{"formula": "a regular Zn-O bond near the interface of amorphous Al2O3 on amorphous In3GaZn2O8", "case": "0.6 Å into the amorphous In3GaZn2O8 from interface 2, total charge 0, reaction: Zn-O + H2 → Zn-H + H-O", "xc": "r2SCAN+rVV10", "remark": "one path at one site in one model; may include a change elsewhere in the stack; the top is that of the reactants' approach, before the bond breaks; not checked against measurements", "ETS relative to neutral site + H2(g) [eV]": 1.67}